compound	symmetry	system	functional	remark	result
rhombohedral ordered Ge0.1Si0.9	R3m, rhombohedral	-3% equibiaxial strain in (0001)	LDA	-	cell volume per atom 19.1 Å³/atom
orthorhombic HO2Y	Pnma, orthorhombic	-	HSE06@PBE	-	calculated E_g 6.59 eV
orthorhombic Al3HfNi3Zr2	Amm2, orthorhombic	+4.5% equibiaxial strain in (001)	PBE	-	DOS within ~0.2 eV of E_F 0.585 states/eV per atom; elastic strain energy 39.49 meV atom⁻¹; mean in-plane stress σ_∥ (positive = tensile) 8.471 GPa
rhombohedral NiSnO3 (nickel(II) stannate)	R3c, rhombohedral	-	rigid-ion Morse (force field)	-	C44 105.3 GPa; Poisson's ratio (Voigt–Reuss–Hill average) 0.273; longitudinal sound velocity v_l (polycrystalline) 6.889 km/s; isotropic aggregate V_S 3.853 km/s; elastic-constant Debye temperature T_D 572.9 K
monoclinic ordered Ga0.8Al0.2As0.2P0.2Sb0.6	Cm, monoclinic	uniaxially strained by +3% along [001]	PBE+D4	doubtful: it includes the strain energy of another functional's geometry	elastic strain energy 13.44 meV atom⁻¹
KNaIn7	P3m1	-	PBE	-	DOS within ~0.2 eV of E_F 0.473 states/eV per atom
cubic Ag2CoSn	Fm-3m, cubic	-	r2SCAN	doubtful: it includes the strain energy of another functional's geometry	E_form 0.46 eV atom⁻¹
monoclinic CrGa8W	C2/m, monoclinic	-	PBE	-	magnetic moment per atom 0.17 μB/atom
cubic CLi2Ni3	P4332, cubic	-	PBE	-	magnetic moment per atom 0.00 μB/atom
monoclinic O9Pb3Sn2Ti	Pm, monoclinic	-0.8% equibiaxial strain in (001)	PBEsol	-	harmonic average of the effective mass of holes over crystal directions 0.767 m0; elastic strain energy 1.209 meV atom⁻¹; mean in-plane stress σ_∥ (positive = tensile) -1.558 GPa
tetragonal Al2Co4NbTi	P4/mmm, tetragonal	-	PET-OMat-S (machine-learned potential)	-	B_0 179 GPa
GeSb2S4	-	sheet, +0.5% biaxial strain in its plane	optB88-vdW	doubtful	valence band maximum below the vacuum level 5.23 eV